Bi$_2$GeO$_5$ (Cmc2$_1$), antisite Ge on the Bi sublattice by r2SCAN with HSE06 band edges → emission FWHM at room temperature for hole capture in charge state -1 0.66 eV
(010)-oriented HfFe$_2$Si$_2$ surface (Pbcm), top layer Fe, then Si by DFT (r2SCAN) → mean in-plane tensile surface stress 1.4 N/m